Calculated properties

SrZr6O2F22 (P63mc), F vacancy, site 2a at 0 0 0.31, in the growth that favours it most by r2SCAN with HSE06 band edges (remark: The perfect crystal gains by a distortion that a defect or a carrier set off in another calculation, so it is probably unstable at 0 K, and these numbers are for the undistorted form; Its formation energy is below zero at every Fermi level, so either the crystal takes up this defect in bulk, or a competing phase that would limit it isn't listed) → formation energy (E_F = E_g/2) -2.50 eV
BiScO4 (Cmmm, No. 65), Zr_Sc center, in equilibrium with the competing phases the host would decompose into by r2SCAN with HSE06 band edges (remark: further charges may be stable) → formation energy (E_F = E_g/2) -0.63 eV
Zn3BeSe4 (P-43m, No. 215), Zn_Se center, at the allowed chemical potentials that minimize its formation energy by r2SCAN with HSE06 band edges → formation energy (E_F = E_g/2) 2.94 eV
Be2Si2AsP3 (C2, No. 5), Al_Si center, at the allowed chemical potentials that minimize its formation energy by r2SCAN with HSE06 band edges → formation energy (E_F = E_g/2) 0.40 eV